First-principles data

Within DFT-r2SCAN, SrLu2ThO6 [P-3m1] is found to have a mass per unit volume of 8.90 g/cm³, an energy relative to competing phases of 128 meV/atom and an atomisation energy per atom of 7.02 eV atom⁻¹.
Cs2AlH2(BH4) [Cmcm] (spin-restricted) was studied in DFT-r2SCAN, where its mass per unit volume equals 2.60 g/cm³ and its atomisation energy per atom equals 2.88 eV atom⁻¹.
NiB [I4/mmm] was studied in DFT-r2SCAN, where its mass per unit volume equals 5.34 g/cm³, its energy relative to competing phases equals 362 meV/atom, its atomisation energy per atom equals 5.31 eV atom⁻¹ and its electronic density of states at the Fermi level N(EF) equals 0.18 per eV per atom. Measurements on NiB (CrB type, Cmcm) find a density of 7.13 g/cm³.
potassium triniobate [Pmmn] was studied in r2SCAN+rVV10, where its mass per unit volume equals 4.02 g/cm³ and its atomisation energy per atom equals 6.54 eV atom⁻¹.
Within DFT-r2SCAN, HfTiNbB6 [P-6m2] is found to have a mass per unit volume of 7.69 g/cm³, an energy relative to competing phases of 14 meV/atom, an atomisation energy per atom of 7.05 eV atom⁻¹ and an electronic density of states at the Fermi level N(EF) of 0.22 per eV per atom.
Within r2SCAN+rVV10, Ba2CoTaSe6 [C2/m] is found to have a mass per unit volume of 6.53 g/cm³, an energy relative to competing phases of 17 meV/atom and an atomisation energy per atom of 4.76 eV atom⁻¹.
Within DFT-r2SCAN, HfNb3B4 [Pmm2] is found to have a mass per unit volume of 8.84 g/cm³, an energy relative to competing phases of 5 meV/atom, an atomisation energy per atom of 7.14 eV atom⁻¹ and an electronic density of states at the Fermi level N(EF) of 0.23 per eV per atom.
Within DFT-r2SCAN, Ca3CoFe8O16 [R3m] is found to have a mass per unit volume of 4.46 g/cm³, an energy relative to competing phases of 102 meV/atom and an atomisation energy per atom of 5.25 eV atom⁻¹.
Ni3Ge [I4/mmm] was studied in DFT-r2SCAN, where its mass per unit volume equals 9.35 g/cm³, its energy relative to competing phases equals 44 meV/atom, its atomisation energy per atom equals 4.66 eV atom⁻¹ and its electronic density of states at the Fermi level N(EF) equals 0.54 per eV per atom.
PbReO3 [Fd-3m] was studied in DFT-r2SCAN, where its mass per unit volume equals 10.37 g/cm³, its energy relative to competing phases equals 45 meV/atom, its atomisation energy per atom equals 5.22 eV atom⁻¹ and its electronic density of states at the Fermi level N(EF) equals 0.26 per eV per atom.
Within DFT-r2SCAN, NaLi2Sb [Fm-3m] is found to have a mass per unit volume of 3.34 g/cm³, an energy relative to competing phases of -12 meV/atom and an atomisation energy per atom of 2.39 eV atom⁻¹.
LiPd3NbTe4 [P-43m] was studied in DFT-PBE, where its mass per unit volume equals 6.35 g/cm³, its energy relative to competing phases equals 79 meV/atom, its atomisation energy per atom equals 3.70 eV atom⁻¹ and its electronic density of states at the Fermi level N(EF) equals 1.40 per eV per atom.
Ag3AuS2 [R-3m] was studied in r2SCAN+rVV10, where its mass per unit volume equals 7.06 g/cm³, its energy relative to competing phases equals 97 meV/atom and its atomisation energy per atom equals 3.27 eV atom⁻¹. Experiment gives Ag3AuS2 (uytenbogaardtite, R-3c) a density of 8.3 g/cm³.
CsSe3Cl [P2] was studied in DFT-r2SCAN, where its mass per unit volume equals 3.71 g/cm³, its energy relative to competing phases equals 41 meV/atom and its atomisation energy per atom equals 2.77 eV atom⁻¹.
Mg2Ir5SiB2 [P4/mbm] was studied in DFT-PBE, where its mass per unit volume equals 13.68 g/cm³, its energy relative to competing phases equals -107 meV/atom, its atomisation energy per atom equals 6.26 eV atom⁻¹ and its electronic density of states at the Fermi level N(EF) equals 0.12 per eV per atom.
Hg2CuTi-type Ti2MnAl was studied in DFT-PBEsol, where its mass per unit volume equals 5.10 g/cm³ and its electronic density of states at the Fermi level N(EF) equals 0.34 per eV per atom.
Within DFT-r2SCAN, Zr2N [P-3m1] is found to have a mass per unit volume of 6.65 g/cm³, an energy relative to competing phases of 38 meV/atom, an atomisation energy per atom of 6.73 eV atom⁻¹ and an electronic density of states at the Fermi level N(EF) of 0.63 per eV per atom.
Within DFT-r2SCAN, MnSeO3 [Pnma] is found to have a mass per unit volume of 4.91 g/cm³, an energy relative to competing phases of 112 meV/atom and an atomisation energy per atom of 4.19 eV atom⁻¹.
NiFe2Cl8 [C2/m] was studied in r2SCAN+U, where its mass per unit volume equals 2.94 g/cm³ and its energy relative to competing phases equals 48 meV/atom.
CeFe2Rh13 [R-3m] was studied in DFT-r2SCAN, where its mass per unit volume equals 11.52 g/cm³, its energy relative to competing phases equals 75 meV/atom, its atomisation energy per atom equals 5.40 eV atom⁻¹ and its electronic density of states at the Fermi level N(EF) equals 0.86 per eV per atom.
Ti5Se3S7 [Cm] was studied in r2SCAN+rVV10, where its mass per unit volume equals 3.84 g/cm³, its energy relative to competing phases equals 2 meV/atom and its atomisation energy per atom equals 5.07 eV atom⁻¹.
Hf3Ni2Ru2Si4 [Imm2] was studied in DFT-r2SCAN, where its mass per unit volume equals 9.94 g/cm³, its energy relative to competing phases equals 61 meV/atom, its atomisation energy per atom equals 6.27 eV atom⁻¹ and its electronic density of states at the Fermi level N(EF) equals 0.43 per eV per atom.
GeNb2O6 [C2/c] was studied in DFT-r2SCAN, where its mass per unit volume equals 5.16 g/cm³ and its atomisation energy per atom equals 6.28 eV atom⁻¹.
Within r2SCAN+rVV10, Y2BrCl5 [Cm] is found to have a mass per unit volume of 2.94 g/cm³ and an atomisation energy per atom of 4.68 eV atom⁻¹.
Zr2TaC3 [P-3m1] was studied in DFT-PBE, where its mass per unit volume equals 8.94 g/cm³, its energy relative to competing phases equals 0 meV/atom, its atomisation energy per atom equals 8.16 eV atom⁻¹ and its electronic density of states at the Fermi level N(EF) equals 0.26 per eV per atom.
YFe3Co2 [P6/mmm] was studied in DFT-r2SCAN, where its mass per unit volume equals 7.17 g/cm³, its energy relative to competing phases equals 72 meV/atom, its atomisation energy per atom equals 4.68 eV atom⁻¹ and its electronic density of states at the Fermi level N(EF) equals 0.55 per eV per atom.
Within DFT-r2SCAN, TmCuAl [Cmcm] is found to have a mass per unit volume of 8.14 g/cm³, an energy relative to competing phases of 75 meV/atom and an electronic density of states at the Fermi level N(EF) of 0.57 per eV per atom.
LuCoGeH2 [P-6m2] was studied in r2SCAN+rVV10, where its mass per unit volume equals 9.30 g/cm³, its energy relative to competing phases equals 74 meV/atom, its atomisation energy per atom equals 4.16 eV atom⁻¹ and its electronic density of states at the Fermi level N(EF) equals 0.37 per eV per atom.
LiCdF3 [R3c] was studied in DFT-r2SCAN, where its mass per unit volume equals 5.09 g/cm³, its energy relative to competing phases equals 46 meV/atom and its atomisation energy per atom equals 3.78 eV atom⁻¹.
Within r2SCAN+rVV10, TlLaZrS6 [Pmmm] is found to have a mass per unit volume of 4.78 g/cm³, an energy relative to competing phases of 74 meV/atom and an atomisation energy per atom of 4.82 eV atom⁻¹.
Within DFT-r2SCAN, NaCuMnS2 [P3m1] is found to have a mass per unit volume of 3.74 g/cm³, an energy relative to competing phases of 10 meV/atom and an atomisation energy per atom of 3.78 eV atom⁻¹.
Within DFT-r2SCAN, CaCu5-type LaCo5 is found to have a mass per unit volume of 8.13 g/cm³, an energy relative to competing phases of 66 meV/atom, an atomisation energy per atom of 4.55 eV atom⁻¹ and an electronic density of states at the Fermi level N(EF) of 0.77 per eV per atom. As measured, it has a density of 8 g/cm³ (CaCu5 type).